Calculated properties

Q: What does LDA give for a neutral Ga vacancy in LaY2Ga6 in P-31m (27-atom cell, from the pure elements) (remark: doubtful: it includes the strain energy of another functional's geometry)?
A: The formation energy is 2.25 eV.

Q: What does r2SCAN give for a neutral V_Al center in PdCuAl2 in P4/mmm (32-atom supercell, elemental reference states) (remark: doubtful)?
A: The formation energy is 1.33 eV.